First-principles data

formula, case, functional, remark, result
polar Pca2₁ phase of ZrO2 with 3.12 cat.% Sr and compensating vacancies on 1.56% of O sites, "uniform cation-plane-crossing switching path through Pbcm (oxygen crosses), (111) film, ε_biax = 0%, one quasirandom Zr31SrO63 cell", DFT-PBEsol, not checked against measurements, "polarisation switching barrier 132.9 meV per formula unit; ΔE between final and initial polarization states, E_final − E_initial, with dopants kept on their original sites -0.1 meV per formula unit; Psp (half the switching charge along c) 64.6 μC/cm2"
tetragonal (P42/nmc) HfO2 with Y on 6.25% of the cation sites and compensating vacancies on 1.56% of the O sites, "clamped to the polar phase's (001) plane at +3% biaxial strain, in its own lowest orientation, one quasi-random Hf30Y2O63 cell", DFT (LDA), "not checked against measurements; the tetragonal cell is distorted, and is tetragonal only on average", minimum pseudocubic lattice parameter 5.002 angstrom; middle pseudocubic lattice parameter 5.142 angstrom; largest pseudocubic lattice parameter 5.350 angstrom
bare Ru(0001), "HfCl4 adsorbed on a full inhibitor layer of benzotriazole (bound by benzotriazole → C6H5N3*; 1.9 per nm²), less one molecule per cell,, 1.57 nm² cell", transition-state theory on optB88-vdW//r2SCAN+rVV10, not checked against measurements; with estimated vibrations, "Arrhenius activation energy of molecular desorption at 250 °C 2.61 eV; log10[k_des,mol (s⁻¹)] at 150 °C -13.5; log10[k_des,mol (s⁻¹)] at 250 °C -7.5; log10[k_des,mol (s⁻¹)] at 350 °C -3.5"
Ga2O3 in the amorphous phase, "Ga atom (bonded to 4 O; 2.46 Å from the defect) at an O vacancy (charge 0; the missing O was bonded to 3 Ga; nearest metals Ga at 1.2 Å, Ga at 1.9 Å, Ga at 2.5 Å, Ga at 3.3 Å and Ga at 3.4 Å)", DFT (r2SCAN), such values missed their lab check; a learned potential made the glass; includes a lasting rearrangement of the glass, quadrupole interaction constant C_Q of the ⁷¹Ga nucleus -15.6 MHz; asymmetry parameter of the nuclear quadrupole interaction 0.51
substitutional Fe on the W site with an adjacent H adatom in freestanding single-layer 2H-WS2, -, rev-vdW-DF2, -, stable defect charge q (EF = midgap) 0.00 e
gaseous 2-C4F8, name: (E)-octafluoro-2-butene, B2GP-PLYP-D3(BJ)//ωB97X-D3(BJ), not checked against measurements; the ion is twisted about the double bond, vertical detachment energy (VDE) of the anion 2.51 eV
4H-silicon carbide, "Hf_C, polytype 4H, h site of the C sublattice, uncharged, relaxed geometry with Hf off-center like a vacancy-adjacent interstitial", PBEsol (partly with r2SCAN force constants) + T-matrix, "not checked against measurements; from a small supercell, whose images affect the defect strongly; rough, as it relaxed to another structure than r2SCAN's; that move may be an artifact of one k-point; rough, as its distortion may be an artifact of one k-point", resonance frequency for phonon scattering 2.1 THz
polar Pca2₁ phase of HfO2 with 3.12 cat.% Ni and compensating vacancies on 1.56% of O sites, "at zero stress, single quasirandom Hf31NiO63 supercell without domain walls, tensor axes: 1 long axis, 3 along P (P = 0 in fluorite)", hybrid DFT (HSE06), not checked against measurements, piezoelectric tensor component e33 -1.18 C/m2; piezoelectric tensor component e31 -1.72 C/m2; piezoelectric tensor component e32 -1.34 C/m2; piezoelectric tensor component e15 -0.30 C/m2; piezoelectric tensor component e24 0.50 C/m2
alpha-aluminium oxide, "H_i-Si_Al complex, minimum-energy configuration at every charge state", hybrid DFT (HSE06), not checked against measurements, "ΔEf (q = 0) at a hydrostatic volume change ΔV/V0 = -1.5% 151 meV; ΔEf (q = 0) at a hydrostatic volume change ΔV/V0 = +1.5% -158 meV; formation energy at -2% (001) biaxial strain relative to the unstrained crystal, q = 0 607 meV; formation energy at +2% (001) biaxial strain relative to the unstrained crystal, q = 0 -576 meV; change in defect formation energy at -1% strain under uniaxial stress along [100] for charge state 0, most favorable orientation 39 meV; change in defect formation energy at +1% strain under uniaxial stress along [100] for charge state 0, most favorable orientation -211 meV"
SiCl4* dissociation to SiCl3* + Cl* at the (111) surface of rhodium, -, rev-vdW-DF2, not checked against measurements, ΔE_rxn (species adsorbed separately) -1.85 eV
a free-standing (001) film of 12 cation layers cut from monoclinic (P21/c) HfO2, bare, r2SCAN+rVV10, not checked against measurements; the k-mesh can miss a band edge, average ionization potential of the two surfaces 7.39 eV; electron affinity referenced to the mean vacuum level of the two surfaces 3.21 eV; calculated energy gap (counting any surface states) 4.19 eV
"amorphous MoO3 slab with a surface OH density of 4.1 per nm², modeling the native oxide on molybdenum", "reaction [C4H9O3P]H* + HfCl4 → [C4H9O3P]HfCl3* + HCl at a full inhibitor layer of butylphosphonic acid (bound by BuPO3H2 + OH* → PC4H10O3* + H2O; 3.4 per nm²), cell footprint 1.46 nm²", rev-vdW-DF2//r2SCAN+rVV10, not checked against measurements; a chelated product may be lower; one patch of a glass that a learned potential made, "reaction energy with the products still adsorbed, referenced to the separated reactants -1.04 eV; reaction energy between isolated reactants and isolated products -0.89 eV"
Ti on Hf's site in a stack of amorphous HfO2 and amorphous SiO2 between TiN(001) electrodes with 1.7 more O per nm², "interface 1 (with the amorphous HfO2), 2.1 Å from the electrode's outermost plane, site with 1 N + 6 O neighbours, 8.6×10¹³ per cm²", DFT (r2SCAN), one site in one model, "Bader charge transfer from defect to electrode, in electrons gained by the electrode -0.20; d_min of the Ti atom (bond to O) 1.92 angstrom; Q_Bader(Ti) 2.14 e"
α-cristobalite SiO2(101) surface with 4.9 single silanol groups per nm², "Cl atom (in Cl2H3HfN2; bonded to Hf; one of 2 alike) of the adsorbed product of the step O-HfCl3* + N2H4 → O-HfCl2(NHNH2)* + HCl (earlier: HfCl4 binds at O-H and loses Cl as HCl), coverage = 0.61/nm2", PBEsol ΔSCF on r2SCAN+rVV10 geometries, not checked against measurements; the product may have lower forms, Cl 2p3/2 binding energy shift relative to Cl bonded to Hf in gas-phase HfCl4 -1.65 eV
gaseous H2SO4, name: sulfuric acid, ωB97M-V//ωB97X-D3(BJ), -, IE_v 12.34 eV; adiabatic ionisation potential (AIP) 11.36 eV
C5H4Et adsorbed on Ir(211), 1.82 nm² of surface per periodic cell, RPBE//rev-vdW-DF2, not checked against measurements, "integral formation energy per adsorbate at 0.5 nm⁻², CH4(g)/H2(g) references 6.49 eV; integral formation energy per adsorbate at 1.1 nm⁻², CH4(g)/H2(g) references 6.55 eV; integral formation energy per adsorbate at 1.6 nm⁻², CH4(g)/H2(g) references 6.76 eV; integral formation energy per adsorbate at 2.2 nm⁻², CH4(g)/H2(g) references 6.87 eV; integral formation energy per adsorbate at 2.7 nm⁻², CH4(g)/H2(g) references 7.51 eV; integral formation energy per adsorbate at 3.3 nm⁻², CH4(g)/H2(g) references 7.99 eV"